one-shot HSE06 on r²SCAN+rVV10 orbitals and geometries predicts that a free-standing (001) film of 6 cation layers cut from monoclinic (P21/c) HfO2 (2×1 cell, bare) (remark: this method missed its lab check; the k-mesh can miss a band edge) has an ionisation energy (from the bulk band edge, mean of both faces) of 8.52 eV.
HSE06 gives Sb incorporated on the Al sublattice (Sb_Al) in α-alumina (charge -1, spin 1/2, about C3 symmetry, nucleus: O with 3 Al at 1.80 to 1.90 Å, 2.61 Å from the atom with the most spin, mean of 3 alike) a principal ¹⁷O hyperfine value (smallest in size) of -40.8 MHz, a principal ¹⁷O hyperfine value (middle in size) of -40.9 MHz, a principal ¹⁷O hyperfine value (largest in size) of -62.6 MHz and a core-polarization part of the isotropic ¹⁷O hyperfine coupling of 5.16 MHz.
r²SCAN-D4//ωB97X-D3(BJ) gives the gas-phase dissociative ionization e⁻ + Fe(CO)3(SMe2) → Fe(CO)3⁺ + Me2S + 2 e⁻ (remark: not checked against measurements; a ground state's spin is unsure) a thermochemical threshold energy at 0 K of 9.24 eV.
DD-r²SCAN predicts that the Mg-N pair (Mg_Ti–N_O) in anatase titanium dioxide (in its lowest form at each charge) (remark: the supercell may bias an open shell's anisotropy; not checked against measurements) has a lowest principal value of the elastic dipole (positive if it expands the crystal) (charge 0) of 11.7 eV, a middle principal value of the elastic dipole (positive if it expands the crystal) (charge 0) of 13.7 eV and a highest principal value of the elastic dipole (positive if it expands the crystal) (charge 0) of 22.3 eV.
ωB97M-V//ωB97X-D3(BJ) predicts that the gas-phase dissociation AsClBr2⁺ → AsClBr⁺ + Br (remark: not checked against measurements) has a dissociation energy at 0 K of 1.03 eV.
transition-state theory on rev-vdW-DF2//r²SCAN+rVV10 gives the reaction [C6H4N3]* + HfCl4 → Cl* + [C6H4N3]HfCl3 at a full inhibitor layer of benzotriazole (bound by benzotriazole + NH2* → C6H4N3* + NH3; 3.4 per nm²), less one molecule per cell, on a-Si3N4 surface bearing 4.3 NH2 groups and 4.3 NH groups per nm² (1.16 nm² cell, gas at 10 Pa) (remark: not checked against measurements; its edge-sharing tetrahedra may be unusually reactive; one patch of a glass that a learned potential made; the slab has a lower form; with estimated vibrations) a Arrhenius activation energy of desorption of the gaseous product (250 °C) of 1.00 eV and a log10 of the rate constant of desorption of the gaseous product in s⁻¹ (250 °C) of 10.7.
LDA gives LaAlO3 (perovskite) ((001) film at +1% biaxial strain, space group Imma) (remark: not checked against measurements) a strain energy relative to the stress-free cell of 10.3 meV per formula unit and a mean in-plane stress (positive if tensile) of 3.3 GPa.
HSE06 ΔSCF on r²SCAN+rVV10 geometries predicts that a C atom (in C2H5; bonded to 2 H and C, and to Ga of the surface) of reacted GaEt3 (split into C4H10Ga (on O) and C2H5 (on Ga)) on bare a-InGaZnO4 (coverage 0.86 per nm²) (remark: not checked against measurements; one small patch, and a learned potential made the glass; other products may be lower) has a core-level C 1s binding-energy shift (relative to C bonded to 2 H, C and Ga in gaseous GaEt3) of -0.05 eV.
rev-vdW-DF2 on r²SCAN+rVV10 geometries predicts that one CO molecule in low-density SiO2 glass (at one cell's bottleneck, in a ring of 9 Si and 9 O atoms, centred 2.6 Å from the nearest atom of the undisturbed glass, closest contact C to O 2.75 Å) (remark: not checked against measurements; the glass is a bond-switching model) has a barrier to permeation (highest point of the easiest path through the glass, relative to the free gas) of -0.02 eV and a barrier to diffusion (highest point of the easiest path through the glass, relative to the lowest site) of 0.24 eV.
transition-state theory on r²SCAN+rVV10 predicts that the reaction Si-O + HBr → Si-Br + H-O of one molecule with one Si-O bond in amorphous phase of Si2N2O (at one 1.63 Å bond picked for a low transition state and for a low product, with the attacked Si bonded to 3 O and 1 N, and the leaving O to 2 Si at an angle of 120° to the bond) (remark: not checked against measurements; a learned potential made the glass; may be several orders of magnitude too high; rough, as the saddle's unstable mode wasn't resolved; the attacked bond doesn't fully break; no tunnelling or back reaction) has a log10 of the rate constant in s⁻¹ (once the molecule is beside the bond, 25 °C) of 8.4 and a log10 of the rate per bond in s⁻¹ (in equilibrium with the gas at 1 bar, 25 °C) of -4.2.
r²SCAN+rVV10 gives the reaction Mo(CO)6 → Mo(CO)5* + CO on Si0.5Ge0.5(100)-(2×1), with one H on each dimer atom (1.22 nm² cell) (remark: one random arrangement of the alloy) a Mo-C distance at the transition state (a bond that the reaction breaks) of 2.99 Å, a lower bound on the transition state's imaginary frequency of 103 cm-1 and a zero-point correction to the transition-state energy (relative to the separated reactants) of -0.04 eV.
r²SCAN predicts that an O atom (bonded to 4 Ga at 1.95 to 2.22 Å) in amorphous Ga2O3 (defect-free, quenched sample 3) (remark: such values missed their lab check; a learned potential made the glass) has a quadrupole coupling C_Q of ¹⁷O of 4.51 MHz and a field-gradient asymmetry η of 0.59.